MoSnTe4 (P3m1)
functional: rVV10
density of states within about 0.2 eV of the Fermi level: 0.777 states/eV per atom

RbLaTi2S6 (P4/mmm)
functional: DFT (PBE)
density of states within about 0.2 eV of the Fermi level: 0.199 states/eV per atom

Mo2Ru2CN3 (P3m1), at 8 GPa
functional: LAK
density of states within about 0.2 eV of the Fermi level: 0.782 states/eV per atom

ZrMg2 (Fd-3m), in the CeMg2 lattice
functional: DFT (PBEsol)
density of states within about 0.2 eV of the Fermi level: 1.905 states/eV per atom

Cd2Bi2Te5 (P-3m1), +0.75% uniaxial strain along [1-100]
functional: rev-vdW-DF2
remark: doubtful
density of states within about 0.2 eV of the Fermi level: 0.092 states/eV per atom

As (Pm-3m)
functional: r2SCAN+rVV10
density of states within about 0.2 eV of the Fermi level: 0.377 states/eV per atom
mean Fermi velocity: 17.15 10⁵ m/s

ZrTiS2Se2 (Pm), +2.4% biaxial strain in the (100) plane, other dimensions held
functional: DFT (PBEsol)
density of states within about 0.2 eV of the Fermi level: 0.106 states/eV per atom

CoNi2Cu3Sn2 (Pm), +3% uniaxial strain along [100]
functional: DFT (PBEsol)
density of states within about 0.2 eV of the Fermi level: 0.606 states/eV per atom
energy relative to the unstrained cell: 4.146 meV/atom
uniaxial stress, positive in tension: 3.397 GPa

CaPd2Ge2 (I4/mmm)
functional: SCAN
density of states within about 0.2 eV of the Fermi level: 0.495 states/eV per atom

Co3Cu2 (Immm)
functional: DFT-LDA
density of states within about 0.2 eV of the Fermi level: 1.067 states/eV per atom
spin polarisation near the Fermi level: -65.39 %
largest spin moment on one atom: 1.456 μB

ordered Ge0.5Si0.5PCl (Pmm2)
functional: PBE+D3(BJ)
density of states within about 0.2 eV of the Fermi level: 0.387 states/eV per atom

Ir3PdGeSi3 (Pm)
functional: DFT (PBEsol)
density of states within about 0.2 eV of the Fermi level: 0.239 states/eV per atom

MoFe2B4 (Immm), -0.5% uniaxial strain along [010]
functional: r2SCAN meta-GGA
density of states within about 0.2 eV of the Fermi level: 0.401 states/eV per atom
spin polarisation near the Fermi level: -44.33 %
largest spin moment on one atom: 1.188 μB

AgInTe2 (P4/mmm)
functional: r2SCAN meta-GGA
density of states within about 0.2 eV of the Fermi level: 0.456 states/eV per atom
mean Fermi velocity: 7.521 10⁵ m/s

Mg2Sn3O5 (I-4m2), in the Mg2Zn3O5 lattice
functional: SCAN
density of states within about 0.2 eV of the Fermi level: 0.218 states/eV per atom

Li2Ag4S3 (P-3m1)
functional: r2SCAN+D3(BJ)
remark: doubtful
density of states within about 0.2 eV of the Fermi level: 0.066 states/eV per atom